Calculated properties

Compound & Space group & Case & Method & Result \\
\hline
(11-20)-oriented 2H-YCuO2 surface & - & slab thickness = 8.8 Å & HSE06 & theoretical smallest direct gap 3.370 eV \\
La4PdSn3 & Pmm2 & neutral Sn vacancy (site 3 of 3), 32-atom cell & r²SCAN & mean density of states in a window of roughly ±0.4 eV centred on EF 0.838 states/eV per atom \\
ordered Mg0.2Cd0.8Te & R3m & S substitutional on Te (site 5 of 5), site fraction 1/20 & HISS & theoretical maximum bandgap in the neighbourhood of the Fermi energy 1.969 eV; theoretical E_gap (HOMO-LUMO) 1.969 eV \\
Co2Hf3Si4 & C2/m & neutral Co vacancy, 27-atom cell & r²SCAN & mean radial displacement of the defect's first coordination shell (positive outward) -0.080 Å; maximum atomic displacement in the host lattice 0.124 Å \\